Calculated properties

1. Pt(CH₃)₂(cod)/O₃ thermal ALD process for Pt on Pt(111), doses: 10 Pa for 2 s then 100 Pa for 10 s, with 5 s purges, cod: 1,5-cyclooctadiene: a mean-field microkinetic model on rev-vdW-DF2 (worse than guessing on published processes) (remark: this model missed its lab check; depends on steps whose barriers are unknown; the precursor already loosens a ligand as it lands; the model has no sink for the precursor's carbon, so any that stays limits growth; saturation is unsure, as dense layers rebuild the surface; self-limited growth) net Pt GPC at 200 °C 1.4 atoms/nm², net Pt GPC at 300 °C 2.4 atoms/nm², net Pt GPC at 400 °C 2.4 atoms/nm²